4H-CSi, molybdenum interstitial (Mo_i), 4H polytype, charge +1, spin 1/2, about C3v symmetry, nucleus: Si with 4 C at 1.88 to 1.89 Å, 3.67 Å from the atom with the most spin, mean of 3 alike by DD-PBE0 on HSE06 geometries => Voronoi spin population of the atom 0.005 electrons
baddeleyite-type HfO2, lutetium substituting for hafnium neighboring tungsten substituting for hafnium (Lu_Hf–W_Hf), charge 0, spin 1/2, about C1 symmetry, nucleus: W with 7 O at 1.92 to 2.22 Å, part of the defect and with the most spin by DD-PBE0 on HSE06 geometries => Voronoi spin population of the atom 0.753 electrons
monoclinic O2Zr, nitrogen substituting for oxygen neighboring scandium substituting for zirconium (N_O–Sc_Zr), charge +1, spin 1/2, on the O site with 3 Zr at a mean 2.09 Å, about C1 symmetry, nucleus: Sc with 6 O at 2.06 to 2.27 Å and 1 N at 2.13 Å, part of the defect, 2.13 Å from the atom with the most spin by hybrid DFT (HSE06) => Voronoi spin population of the atom -0.004 electrons, l = 0 projected spin population in the atom's PAW sphere -0.001 electrons, p-orbital spin population in the atom's PAW sphere -0.001 electrons, d-projected spin magnetization within the atom's PAW sphere -0.007 electrons
diamond cubic Si, substitutional selenium impurity neighboring an oxygen interstitial (Se_Si–O_i), charge +1, spin 1/2, about Cs symmetry, nucleus: Si with 4 Si at 2.35 to 2.36 Å, 3.7 Å from the atom with the most spin, mean of 2 alike by DD-PBE0 on HSE06 geometries (remark: probably depends on the cell's size) => Voronoi spin population of the atom 0.014 electrons
beta-Si3N4 in P63/m, Ir on Si's site, charge 0, spin 1/2, about Cs symmetry, nucleus: Si with 4 N at 1.71 to 1.76 Å, 2.97 Å from the atom with the most spin, mean of 2 alike by hybrid DFT (HSE06) => Voronoi spin population of the atom 0.005 electrons, l = 0 projected spin population in the atom's PAW sphere 0.002 electrons, p-orbital spin population in the atom's PAW sphere 0.001 electrons, d-projected spin magnetization within the atom's PAW sphere 0.001 electrons
hexagonal La2O3 in No. 164, nitrogen substituting for oxygen neighboring silicon substituting for lanthanum (N_O–Si_La), charge -1, spin 1/2, on the O site with 4 La at a mean 2.39 Å, about C1 symmetry, nucleus: La with 7 O at 2.33 to 2.85 Å, 3.76 Å from the atom with the most spin by DD-PBE0 on HSE06 geometries (remark: this charge is never the stable one; the cell is far too small for this state) => Voronoi spin population of the atom 0.117 electrons
HfO4Zr in No. 7, scandium substituting for hafnium neighboring silicon substituting for hafnium (Sc_Hf–Si_Hf), polar orthorhombic phase, Hf and Zr in alternate (001) planes, charge 0, spin 1/2, about C1 symmetry, nucleus: Si with 6 O at 1.76 to 1.88 Å, part of the defect, 1.76 Å from the atom with the most spin by PBEsol on HSE06 geometries (remark: a lower, rearranged state exists) => Voronoi spin population of the atom -0.009 electrons